Computed values

With r²SCAN, we obtain for an oxygen vacancy close to the interface between amorphous SiO₂ and (-201) β-Ga₂O₃ (3.1 Å from interface 2 in a-SiO₂, coordinated by 2 Si) (remark: one site in one model; includes a wider rearrangement of the stack; its rebonding leaves an atom further out short of a bond; not converged with the cell's size; the same calculation in HSE06 missed its lab check) a transition level above valence band of β-Ga2O3 (+2/0) of 2.23 eV.

Calculations on W on Ga's site near the interface of amorphous Al2O3 on β-Ga2O3(-201) (distance into β-Ga₂O₃ from interface 1: 0.3 Å) with HISS (remark: one site in one model) yield a transition level above valence band of β-Ga2O3 (+3/+2) of 3.17 eV and a transition level above valence band of β-Ga2O3 (+2/+1) of 4.07 eV.